rearranged form of fluorinated rutile TiO2(110), with terminal F and bridging F, after replacing 5.2 O per nm² by 2 F each, removal of one surface atom as TiF4(g), 1.15 nm² cell | r²SCAN+rVV10 (remark: not checked against measurements; a rebuilt layer, which a real surface needn't reach; an upper bound; sensitive to the slab's thickness) | E_removal (easiest site found, any ligands from the surface) 3.00 eV
bare RuAl(110) following oxygen adsorption, 4.0 × 10¹⁴ cm⁻² O added, removal of one surface atom as AlO(g), 1.00 nm² cell | r²SCAN+rVV10 (remark: not checked against measurements; a rebuilt layer, which a real surface needn't reach; an upper bound; r2SCAN+rVV10's magnetism here may be an artefact) | E_removal (easiest site found, any ligands from the surface) 8.28 eV
Cl/Ta(110) with 13.0 Cl atoms nm⁻² adsorbed on the originally clean surface, removal of one surface atom as TaCl3(g), 0.92 nm² cell | RPBE//r²SCAN+rVV10 (remark: not checked against measurements; an upper bound) | E_removal (easiest site found, any ligands from the surface) -0.89 eV
4H-SiC(000-1), with one H on each top C atom, after adsorbing 1.0 HF per nm², removal of one surface atom as SiF(g), 0.98 nm² cell | r²SCAN+rVV10 (remark: not checked against measurements; a rebuilt layer, which a real surface needn't reach; an upper bound; on the hexagonally stacked one of this polytype's two terraces) | E_removal (easiest site found, any ligands from the surface) 9.10 eV
bare GaAs(110) following fluorine adsorption, 11.8 × 10¹⁴ cm⁻² F added, removal of one surface atom as GaF3(g), 1.35 nm² cell | RPBE//r²SCAN+rVV10 (remark: not checked against measurements; a rebuilt layer, which a real surface needn't reach; an upper bound) | E_removal (easiest site found, any ligands from the surface) 1.03 eV
Br/Rh(100) with 10.5 Br atoms nm⁻² adsorbed on the originally clean surface, removal of one surface atom as RhBr4(g), 1.15 nm² cell | r²SCAN+rVV10 (remark: not checked against measurements; a rebuilt layer, which a real surface needn't reach; an upper bound; its electronic state is in doubt; r2SCAN+rVV10's magnetism here may be an artefact) | E_removal (easiest site found, any ligands from the surface) 1.82 eV
bare InP(110) following bromine adsorption, 16.3 × 10¹⁴ cm⁻² Br added, removal of one surface atom as InBr3(g), 1.47 nm² cell | RPBE//r²SCAN+rVV10 (remark: not checked against measurements; a lower structure may exist; a rebuilt layer, which a real surface needn't reach; an upper bound) | E_removal (easiest site found, any ligands from the surface) -1.19 eV
tetragonal SrTiO3(001) surface with SrO termination, bare to begin with, plus 5.0 adsorbed HCl per nm², removal of one surface atom as H2O(g), 1.21 nm² cell | HSE06//r²SCAN+rVV10 (remark: not checked against measurements; a rebuilt layer, which a real surface needn't reach; an upper bound) | E_removal (easiest site found, any ligands from the surface) 1.55 eV
bare hexagonal La2O3(0001) after exchange of 3.3 O/nm², each for 2 F, removal of one surface atom as LaF3(g), 1.20 nm² cell | rev-vdW-DF2//r²SCAN+rVV10 (remark: not checked against measurements; a rebuilt layer, which a real surface needn't reach; an upper bound) | E_removal (easiest site found, any ligands from the surface) 7.04 eV
O/Pd(111) with 1.3 O atoms nm⁻² adsorbed on the originally clean surface, removal of one surface atom as Pd(g), 0.79 nm² cell | rev-vdW-DF2//r²SCAN+rVV10 (remark: not checked against measurements; an upper bound; its electronic state is in doubt; r2SCAN+rVV10's magnetism here may be an artefact) | E_removal (easiest site found, any ligands from the surface) 5.21 eV
rearranged form of fluorinated α-Al2O3(1-102), with terminal F and bridging F, after replacing 0.8 O per nm² by 2 F each, removal of one surface atom as AlF3(g), 1.22 nm² cell | rev-vdW-DF2//r²SCAN+rVV10 (remark: not checked against measurements; a rebuilt layer, which a real surface needn't reach; an upper bound) | E_removal (easiest site found, any ligands from the surface) 2.82 eV
pristine CoSi2(111) slab with Si-Co-Si trilayer termination after Br adsorption at 16.4 per nm², removal of one surface atom as SiBr4(g), 1.10 nm² cell | r²SCAN+rVV10 (remark: not checked against measurements; a rebuilt layer, which a real surface needn't reach; an upper bound; r2SCAN+rVV10's magnetism here may be an artefact) | E_removal (easiest site found, any ligands from the surface) 0.88 eV